Calculated properties

| Crystal | Symmetry | System | Functional | Result |
|---|---|---|---|---|
| CdIn3Ir4Rh4Al4 | P-43m | - | HSE06 | density of states within about 0.4 eV of the Fermi level 0.197 states/eV per atom |
| monoclinic Ag$_4$Al$_3$GaTe$_8$ | Cm, no. 8 | - | r2SCAN | density of states within about 0.4 eV of the Fermi level 0.066 states/eV per atom |
| Pt3PdTe8 | R-3m | - | rev-vdW-DF2 | density of states within about 0.4 eV of the Fermi level 0.414 states/eV per atom |
| hexagonal BaSi$_4$Y | P6/mmm, no. 191 | - | PBEsol | density of states within about 0.4 eV of the Fermi level 0.468 states/eV per atom |
| orthorhombic Al$_4$Cu$_2$NiPt | Pmmm, no. 47 | - | r2SCAN | density of states within about 0.4 eV of the Fermi level 0.235 states/eV per atom; energy relative to the P4/mmm order 10.69 meV/atom |
| BaSrZrTaO6 | P4/nmm | - | r²SCAN-L | density of states within about 0.4 eV of the Fermi level 0.203 states/eV per atom |
| trigonal Au$_2$P$_4$Pb$_3$Zn$_2$ | P-3m1, no. 164 | - | AM05 | density of states within about 0.4 eV of the Fermi level 0.205 states/eV per atom |
| monoclinic CrMo$_5$N$_6$ | C2/m, no. 12 | lattice fixed to that of Hf$_5$CrN$_6$ | LDA | density of states within about 0.4 eV of the Fermi level 0.733 states/eV per atom; spin polarisation near the Fermi level 15.82 %; largest spin moment on one atom 2.691 μB |
| monoclinic CrMo$_3$V$_8$ | C2/m, no. 12 | +1.5% biaxial strain in (100), no Poisson relaxation | HSE06 | density of states within about 0.4 eV of the Fermi level 0.876 states/eV per atom; energy relative to the unstrained cell 9.651 meV/atom; mean in-plane stress, positive in tension 7.383 GPa |
| orthorhombic In$_4$Sb$_2$SeSn | Aem2, no. 39 | - | HSE06 | density of states within about 0.4 eV of the Fermi level 0.035 states/eV per atom |
| tetragonal Li$_3$MgPd$_{18}$Re$_2$ | I4mm, no. 107 | - | HSE03 | density of states within about 0.4 eV of the Fermi level 0.739 states/eV per atom |
| orthorhombic B$_4$CrSc | Cmmm, no. 65 | - | revTPSS | density of states within about 0.4 eV of the Fermi level 0.232 states/eV per atom |
| orthorhombic CoGeHf | Pnma, no. 62 | under biaxial strain of +1.5% in the (010) plane | r2SCAN | density of states within about 0.4 eV of the Fermi level 0.649 states/eV per atom; energy relative to the unstrained cell 5.484 meV/atom; mean in-plane stress, positive in tension 3.990 GPa |
| monoclinic Ni$_3$Si$_2$Zr | C2/m, no. 12 | - | PBEsol | density of states within about 0.4 eV of the Fermi level 0.572 states/eV per atom |
| Cu3AsS3Se | Cm | - | vdW-DF2 | density of states within about 0.4 eV of the Fermi level 0.264 states/eV per atom |
| LaRu4Sb12 | Im-3 | +1.5% uniaxial strain along [001] | PBEsol | density of states within about 0.4 eV of the Fermi level 0.514 states/eV per atom; energy relative to the unstrained cell 2.993 meV/atom; uniaxial stress, positive in tension 2.725 GPa |